First-principles data

## Rb3NbPoSe3 (R3m)
r2SCAN+rVV10 shifted to the HSE06 gap results
static index of refraction (electronic only): 2.25
high-frequency dielectric constant: 5.08
index of refraction n for 589 nm light: 2.55
static electronic birefringence: 0.030
birefringence at 589 nm: 0.106
absorption threshold for vertical transitions at α = 1 μm⁻¹: 2.44 eV

## C11H15N3O5 (P-1)
r2SCAN+rVV10 shifted to the HSE06 gap results
static index of refraction (electronic only): 1.67
high-frequency dielectric constant: 2.80
index of refraction n for 589 nm light: 1.70
static electronic birefringence: 0.226
birefringence at 589 nm: 0.250
Abbe number: 33

## Ni9Al2Sn (P4/mmm)
r2SCAN results
ε2^inter(0.5 eV): 36
ε2^inter(0.75 eV): 60
ε2^inter(1 eV): 68
ε2^inter(1.25 eV): 60
ε2^inter(1.5 eV): 42
ε2^inter(2 eV): 23

## SrIrGa3 (Cmcm)
r2SCAN results
Sr 4d partial density of states at the Fermi level per eV per Sr atom: 0.41
Ir 5d partial density of states at the Fermi level per eV per Ir atom: 0.53
Ga 4s partial density of states at the Fermi level per eV per Ga atom: 0.040
Ga 4p partial density of states at the Fermi level per eV per Ga atom: 0.35

## MgRh2In2 (P4/mbm)
r2SCAN results
unscreened intraband plasma energy: 4.66 eV
unscreened plasma energy (minimum over polarisation directions): 4.33 eV
lowest bulk plasmon energy: 11.85 eV
plasmonic quality factor −ε1/ε2 at 633 nm: 0.13
absorptance averaged over the solar spectrum in the opaque limit: 46 %
T_vis of a 10 nm film: 34 %

## BaAu2BiP (P21/m)
r2SCAN+rVV10 results
Fermi-level density of states g(EF) in the presence of SOC: 0.21 per eV per atom

## Ti3ZnGa2 (P4/mmm)
r2SCAN results
C_abs/V of a small sphere in water (400–700 nm): 15 μm²/μm³
C_abs/V of a small sphere in water (700–1350 nm): 5.9 μm²/μm³

## V4CrMn3 (P4/mmm)
r2SCAN results
shear modulus: 85.1 GPa
Young's modulus E: 199 GPa
ν: 0.17
D_calc: 6.77 g cm⁻³
K: 99.6 GPa
Ranganathan–Ostoja-Starzewski anisotropy index: 0.28

## SnGe2O6 (C2/c)
r2SCAN results
Ge 4p orbital occupancy per atom: 1.0
centroid of the occupied Ge 4p PDOS (E_VBM = 0): -3.92 eV
O 2p orbital occupancy per atom: 5.0
centroid of the occupied O 2p PDOS (E_VBM = 0): -2.18 eV

## Sr4La2MgRu2O12 (P4/nmm)
r2SCAN results
Sr 4d partial density of states at the Fermi level per eV per Sr atom: 0.026
La 5d partial density of states at the Fermi level per eV per La atom: 0.003
La 4f partial density of states at the Fermi level per eV per La atom: 0.002
Ru 4d partial density of states at the Fermi level per eV per Ru atom: 0.95
O 2p partial density of states at the Fermi level per eV per O atom: 0.071

## C8H32Mg2N2O24 (P-1)
r2SCAN+rVV10 results
average Bader volume of N: 13.8 Å3
average Bader volume of H: 1.9 Å3
average Bader volume of Mg: 4.6 Å3
average Bader volume of C: 6.4 Å3
average Bader volume of O: 17.9 Å3

## V3Mn2 (P4/mmm)
r2SCAN results
reflection dip wavelength λ_dip: 470 nm
reflectivity at the dip wavelength: 50 %

## NaAg2US4 (I-4m2)
r2SCAN results
U spin moment magnitude (with SOC): 1.20 μB

## Ca2SnBiN (P4/mmm)
r2SCAN results
electronic DOS at the Fermi energy: 0.20 per eV per atom

## Li3Mn2NpSe6 (C2/m)
r2SCAN results
worst-axis resistivity scaling figure of merit ρ0 × λ: 85.0 ×10⁻¹⁶ Ω m²
spin polarisation of the current: 100 %

## Mg3Pt12Bi (P4/mmm)
r2SCAN results
computed Eg: 0.00 eV

## Er2V2O7 (Fd-3m)
r2SCAN+U results
remark: 4f levels left out; 4f moments left out
pressure derivative of the band gap: -1.2 meV/GPa
computed bandgap volume deformation potential αV: 0.26 eV
computed V(∂Eg^dir/∂V): -0.38 eV
logarithmic derivative of the magnetic moment with respect to volume: 0.48
K: 219 GPa

## SrPH (R3m)
r2SCAN+SOC results
bandgap (r2SCAN, SOC included): 1.11 eV

## ZnIn3Sn (P21/c)
r2SCAN results
Zn 3d partial density of states at the Fermi level per eV per Zn atom: 0.009
In 5s partial density of states at the Fermi level per eV per In atom: 0.11
In 5p partial density of states at the Fermi level per eV per In atom: 0.33
Sn 5s partial density of states at the Fermi level per eV per Sn atom: 0.083
Sn 5p partial density of states at the Fermi level per eV per Sn atom: 0.40

## Cu5Sb (Cmmm)
r2SCAN results
ε2^inter(0.5 eV): 46
ε2^inter(0.75 eV): 26
ε2^inter(1 eV): 18
ε2^inter(1.25 eV): 15
ε2^inter(1.5 eV): 16
ε2^inter(2 eV): 12

## CrZrVO6 (P42nm)
r2SCAN+SOC results
orbital moment of Cr for c-axis magnetisation: -0.028 μB
orbital moment of V for c-axis magnetisation: -0.005 μB
m_orb(Cr) for M ∥ a: -0.027 μB
m_orb(V) for M ∥ a: -0.005 μB

## Sc4Pt2AgAu (R-3m)
r2SCAN results
bulk modulus B0: 126 GPa

## Sr3CuAg (C2/m)
r2SCAN results
average Bader volume of Sr: 31.8 Å3
average Bader volume of Cu: 35.2 Å3
average Bader volume of Ag: 50.6 Å3

## YTi2Pd9 (P4/mmm)
r2SCAN results
Y 4d partial density of states at the Fermi level per eV per Y atom: 0.12
Ti 3d partial density of states at the Fermi level per eV per Ti atom: 0.32
Pd 4d partial density of states at the Fermi level per eV per Pd atom: 0.031

## Y3MgIr8 (R3m), 193Ir Mössbauer resonance
r2SCAN results
mean isomer shift δ with respect to metallic iridium: 1.04 mm/s

## Nb2Cr4Zn3C3 (C2/c)
r2SCAN results
unscreened plasma frequency: 1.15 eV
rms band velocity at the Fermi level: 1.67 ×10⁵ m/s
ρ0 × λ: 67.8 ×10⁻¹⁶ Ω m²
plasma frequency along the direction where it is lowest: 0.92 eV
largest principal plasma frequency: 1.27 eV
ρ0λ along the best axis: 56.7 ×10⁻¹⁶ Ω m²

## LiRaGaF6 (P312)
r2SCAN results
computed minimum direct band gap: 6.95 eV
computed E_gap with SO coupling: 6.73 eV

## Sr2Pt3AgGa4 (P-4m2)
r2SCAN results
Re(ε) at 633 nm: -10
absorptive part ε2 of the complex permittivity for 633 nm light: 15

## C14H13N3O3 (Cc)
r2SCAN+rVV10 results
effective electron mass at 28° to the ab-plane normal: 2.9 mₑ
effective electron mass at 7° to the [10−1] direction: 10 mₑ
electron m* (∥ b): 20 mₑ

## Rh2AgZn9 (P4/mmm)
r2SCAN results
C_abs/V of a small sphere in water (400–700 nm): 21 μm²/μm³
C_abs/V of a small sphere in water (700–1350 nm): 3.1 μm²/μm³

## Ba3AgNbS6 (R-3c)
r2SCAN+rVV10 results
mean atoms-in-molecules (AIM) charge on Ag: 0.49 e
mean atoms-in-molecules (AIM) charge on Ba: 1.48 e
mean atoms-in-molecules (AIM) charge on Nb: 2.11 e
mean atoms-in-molecules (AIM) charge on S: -1.17 e

## Y6GeSe2S3 (C2/m)
r2SCAN results
minimum yttrium–sulfur bond distance d_min: 2.77 Å
minimum yttrium–germanium bond distance d_min: 2.81 Å
minimum yttrium–selenium bond distance d_min: 2.91 Å